Q: What does revPBE give for the point defect Al_Si in alpha-ThSi2-type LaSi₂ (1-in-20 replacement)?
A: The N(E) within ~0.4 eV of E_F is 0.487 states/eV per atom.

Task: estimate the r2SCAN result for Ga₂HfMoO₈ (space group Cm, No. 8).
Answer: cell length a 12.59 Å, lattice parameter b 3.825 Å, length of lattice vector c 6.597 Å, ρ_calc 5.940 g/cm³, mean distance to the closest neighbouring atom 1.870 Å and angle between the a and c axes of the conventional cell 107.5 degrees

Task: estimate the r2SCAN result for HgZnSeTe (space group P3m1).
Answer: formation enthalpy -0.4 eV per atom

Task: estimate the PBEsol result for the (110) facet of galena (PbS) (10.4-Å-thick slab).
Answer: mean distance to the closest neighbouring atom 2.835 Å, geometric slab thickness excluding atomic radii 8.148 Å and shortest interatomic distance 2.800 Å

Task: estimate the PBE result for SnSiO₄ (space group C222₁, No. 20).
Answer: electron effective mass m* 0.57 m_e

Q: What does PBE give for the (001) facet of Al (10.1-Å-thick slab)?
A: The WF is 4.3 eV.
When it is measured, the work function is 4.41 eV (fcc, (001) face).

Task: estimate the PBEsol result for the point defect Bi_Hg (site 1 of 3) in Cd₃Hg₃STe₅ (space group Cm, No. 8) (1-in-9 replacement).
Answer: cell length a 16.95 Å, lattice parameter b 4.549 Å, length of lattice vector c 10.72 Å, average distance from the impurity site to the 4 nearest atoms 2.964 Å and volume change per atom 1.613 %

Task: estimate the PBEsol result for the (001) surface of ZrSi2 (space group Cmcm) (9.1 Å film) (remark: doubtful).
Answer: N(E) within ~0.2 eV of E_F 0.325 states/eV per atom